DFT results

According to DFT-r2SCAN, AsIrS (Pca21) has a high-frequency dielectric constant ε_∞ of 13.7, an ε_0 − ε_∞ of 3.04, an optical index n of 3.70, a Δn of 0.025, an optical reflectivity at photon energies below E_g of 0.330 and an electronic polarisability of 9.47 Å³ per formula unit. At the DFT-HSE06 level, F2OV (P1) shows a high-frequency dielectric constant ε_∞ of 3.35, an optical index n of 1.83, a Δn of 0.230, an optical reflectivity at photon energies below E_g of 0.086 and an electronic polarisability of 5.23 Å³ per formula unit. According to DFT-r2SCAN, the silver tin fluoride AgSnF5 (C2/c) (remark: has imaginary modes) has a high-frequency dielectric constant ε_∞ of 2.35, an ε_0 − ε_∞ of 3.76, an optical index n of 1.53, a Δn of 0.057, an optical reflectivity at photon energies below E_g of 0.044 and an electronic polarisability of 8.56 Å³ per formula unit. According to DFT-HSE06, C2FKO6Pb2 (P63/mmc) has a high-frequency dielectric constant ε_∞ of 3.44, an optical index n of 1.86, a Δn of 0.251, an optical reflectivity at photon energies below E_g of 0.090 and an electronic polarisability of 17.7 Å³ per formula unit. According to DFT-HSE06, the scandium indium aluminum oxide ScIn2AlO6 (R3) has a high-frequency dielectric constant ε_∞ of 3.92, an optical index n of 1.98, a Δn of 0.059, an optical reflectivity at photon energies below E_g of 0.108 and an electronic polarisability of 13.2 Å³ per formula unit. According to DFT-r2SCAN, the yttrium silver selenide YAgSe2 (P212121) has a high-frequency dielectric constant ε_∞ of 7.61, an ε_0 − ε_∞ of 8.63, an optical index n of 2.76, a Δn of 0.128, an optical reflectivity at photon energies below E_g of 0.219 and an electronic polarisability of 16.4 Å³ per formula unit. According to r2SCAN and HSE06, the strontium calcium copper oxide SrCaCuO3 (C2/m) has a high-frequency dielectric constant ε_∞ of 4.19, an ε_0 − ε_∞ of 7.96, an optical index n of 2.05, a Δn of 0.314, an optical reflectivity at photon energies below E_g of 0.118 and an electronic polarisability of 9.90 Å³ per formula unit. At the r2SCAN and r2SCAN+rVV10 level, defect chalcopyrite Al2HgTe4 shows a high-frequency dielectric constant ε_∞ of 8.28, an ε_0 − ε_∞ of 3.66, an optical index n of 2.88, a Δn of 0.066, an optical reflectivity at photon energies below E_g of 0.234 and an electronic polarisability of 38.0 Å³ per formula unit. According to DFT-HSE06, BaSrSi4O4N4 (P1) has a high-frequency dielectric constant ε_∞ of 3.29, an optical index n of 1.81, a Δn of 0.058, an optical reflectivity at photon energies below E_g of 0.084 and an electronic polarisability of 19.4 Å³ per formula unit. According to DFT-HSE06, LiO5TeV (P212121) has a high-frequency dielectric constant ε_∞ of 4.10, an optical index n of 2.02, a Δn of 0.130, an optical reflectivity at photon energies below E_g of 0.115 and an electronic polarisability of 12.4 Å³ per formula unit. At the DFT-HSE06 level, the sodium aluminum hydride NaAlH4 (I41/a) shows a high-frequency dielectric constant ε_∞ of 3.03, an optical index n of 1.74, a Δn of 0.034, an optical reflectivity at photon energies below E_g of 0.073 and an electronic polarisability of 6.54 Å³ per formula unit. At the DFT-HSE06 level, the magnesium cadmium sulfide Mg2CdS3 (Fdd2) shows a high-frequency dielectric constant ε_∞ of 4.16, an optical index n of 2.04, a Δn of 0.002, an optical reflectivity at photon energies below E_g of 0.117 and an electronic polarisability of 17.3 Å³ per formula unit. According to r2SCAN and r2SCAN+rVV10, C6H16Cl2N2O3 (P21) has a high-frequency dielectric constant ε_∞ of 2.63, an ε_0 − ε_∞ of 2.10, an optical index n of 1.62, a Δn of 0.056, an optical reflectivity at photon energies below E_g of 0.056 and an electronic polarisability of 20.6 Å³ per formula unit. At the DFT-r2SCAN level, LaN2OTa (P21/c) shows a high-frequency dielectric constant ε_∞ of 8.84, an ε_0 − ε_∞ of 248, an optical index n of 2.97, a Δn of 0.398, an optical reflectivity at photon energies below E_g of 0.247 and an electronic polarisability of 11.4 Å³ per formula unit. According to DFT-HSE06, spinel N4Zr3 has a high-frequency dielectric constant ε_∞ of 7.94, an optical index n of 2.82, a Δn of 0.000, an optical reflectivity at photon energies below E_g of 0.227 and an electronic polarisability of 15.9 Å³ per formula unit. As measured, N4Zr3 (phase not stated) has a refractive index of 3.2. At the r2SCAN and r2SCAN+rVV10 level, BiFS2Sr (P4/nmm) (remark: has imaginary modes) shows a high-frequency dielectric constant ε_∞ of 10.5, an optical index n of 3.24, a Δn of 1.431, an optical reflectivity at photon energies below E_g of 0.279, an electronic polarisability of 20.5 Å³ per formula unit and a highest longitudinal-optic (LO) polar mode frequency of 389 cm^-1. According to DFT-r2SCAN, B6Ba2O12Pb (R-3c) has a high-frequency dielectric constant ε_∞ of 2.94, an ε_0 − ε_∞ of 7.50, an optical index n of 1.71, a Δn of 0.107, an optical reflectivity at photon energies below E_g of 0.069 and an electronic polarisability of 26.4 Å³ per formula unit. According to DFT-r2SCAN, BrHOSr (C2/m) has a high-frequency dielectric constant ε_∞ of 2.81, an ε_0 − ε_∞ of 3.77, an optical index n of 1.68, a Δn of 0.018, an optical reflectivity at photon energies below E_g of 0.064 and an electronic polarisability of 7.45 Å³ per formula unit. According to DFT-r2SCAN, H8O8SnSr2 (P21/c) has a high-frequency dielectric constant ε_∞ of 2.78, an ε_0 − ε_∞ of 5.70, an optical index n of 1.67, a Δn of 0.020, an optical reflectivity at photon energies below E_g of 0.062 and an electronic polarisability of 16.6 Å³ per formula unit. According to DFT-HSE06, the zinc iridium selenide ZnIr2Se4 (Fd-3m) has a high-frequency dielectric constant ε_∞ of 10.5, an optical index n of 3.24, a Δn of 0.000, an optical reflectivity at photon energies below E_g of 0.279 and an electronic polarisability of 26.2 Å³ per formula unit. At the PBEsol+U level, AlRuO4 (P21/c) shows a high-frequency dielectric constant ε_∞ of 11.8, an ε_0 − ε_∞ of 13.1, an optical index n of 3.44, a Δn of 0.586, an optical reflectivity at photon energies below E_g of 0.302 and an electronic polarisability of 11.0 Å³ per formula unit. At the r2SCAN+U and HSE06 level, Tutton salt Tl2Ni(SO4)2·6H2O shows a high-frequency dielectric constant ε_∞ of 2.57, an ε_0 − ε_∞ of 5.58, an optical index n of 1.60, a Δn of 0.019, an optical reflectivity at photon energies below E_g of 0.054 and an electronic polarisability of 27.4 Å³ per formula unit. In the lab, it shows a refractive index of 1.6183 (at 589 nm, middle principal value) and a size of the birefringence of 0.02 (monoclinic Tutton's salt, single crystal, at 589 nm). At the r2SCAN and r2SCAN+rVV10 level, the lead tin telluride PbSnTe2 (R-3m) shows a high-frequency dielectric constant ε_∞ of 33.4, an optical index n of 5.78, a Δn of 0.011, an optical reflectivity at photon energies below E_g of 0.497, an electronic polarisability of 28.8 Å³ per formula unit and a highest longitudinal-optic (LO) polar mode frequency of 126 cm^-1. Experiment gives Pb0.50Sn0.50Te (alloy, Fm-3m) an electronic permittivity of 39.3 (4.5e+20 carriers per cm³, 300 K, p-type, infrared reflectivity). According to DFT-HSE06, the lead oxide PbO (Aem2) has a high-frequency dielectric constant ε_∞ of 6.35, an optical index n of 2.52, a Δn of 0.214, an optical reflectivity at photon energies below E_g of 0.186 and an electronic polarisability of 5.72 Å³ per formula unit. As measured, PbO (litharge, P4/nmm) has a refractive index of 2.67 (average index). As measured, PbO (massicot, Pbcm) has a size of the birefringence of 0.2. According to DFT-HSE06, the bismuth iron aluminum oxide Bi4FeAl7O18 (P2) has a high-frequency dielectric constant ε_∞ of 3.94, an optical index n of 1.99, a Δn of 0.070, an optical reflectivity at photon energies below E_g of 0.109 and an electronic polarisability of 43.2 Å³ per formula unit. According to DFT-HSE06, Ag2CdS4Si (Pmn21) has a high-frequency dielectric constant ε_∞ of 5.38, an optical index n of 2.32, a Δn of 0.074, an optical reflectivity at photon energies below E_g of 0.158 and an electronic polarisability of 25.2 Å³ per formula unit. At the r2SCAN+U and HSE06 level, MnVF5 (C2/c) shows a high-frequency dielectric constant ε_∞ of 2.34, an ε_0 − ε_∞ of 6.21, an optical index n of 1.53, a Δn of 0.081, an optical reflectivity at photon energies below E_g of 0.044 and an electronic polarisability of 6.86 Å³ per formula unit. According to DFT-HSE06, CaO6Te2Zn (C2/c) has a high-frequency dielectric constant ε_∞ of 3.25, an optical index n of 1.80, a Δn of 0.081, an optical reflectivity at photon energies below E_g of 0.082 and an electronic polarisability of 17.2 Å³ per formula unit. At the DFT-r2SCAN level, I2Na4O (I4/mmm) shows a high-frequency dielectric constant ε_∞ of 3.21, an ε_0 − ε_∞ of 3.88, an optical index n of 1.79, a Δn of 0.001, an optical reflectivity at photon energies below E_g of 0.080 and an electronic polarisability of 17.4 Å³ per formula unit. At the DFT-HSE06 level, spinel MgRh2O4 (Fd-3m) shows a high-frequency dielectric constant ε_∞ of 5.08, an optical index n of 2.25, a Δn of 0.000, an optical reflectivity at photon energies below E_g of 0.148 and an electronic polarisability of 10.7 Å³ per formula unit. At the DFT-HSE06 level, the silver iron fluoride AgFeF4 (Pmna) shows a high-frequency dielectric constant ε_∞ of 2.76, an optical index n of 1.66, a Δn of 0.073, an optical reflectivity at photon energies below E_g of 0.062 and an electronic polarisability of 7.16 Å³ per formula unit. According to DFT-r2SCAN, As2Te2O9 (Cc) has a high-frequency dielectric constant ε_∞ of 3.96, an ε_0 − ε_∞ of 12.4, an optical index n of 1.99, a Δn of 0.156, an optical reflectivity at photon energies below E_g of 0.110 and an electronic polarisability of 22.2 Å³ per formula unit.